Calculated properties

1. one Re atom on substrate-free monolayer 1H-MoTe2 with an isolated O_Te point defect in the top Te sublayer, at the site where it settles coming from above: r²SCAN+rVV10 QB(Re) 0.29 e, Hirshfeld magnetic moment of Re 0.28 μ_B, total spin moment of the cell 1 μ_B, shortest Re–O distance d_min 2.15 Å, shortest Re–Mo distance d_min 2.54 Å, shortest Re–Te distance d_min 2.66 Å
2. an extra Re atom in amorphous Ti38B25N37, relaxed from the largest voids, mean over sites: r2SCAN (remark: a learned potential made the glass) Bader charge of Re at its equilibrium site 0.27 e, Re Bader volume at the local minimum 16.9 Å^3, local magnetic moment of Re in the relaxed position 0 μ_B, distance from Re to its nearest neighbor at rest 2.07 Å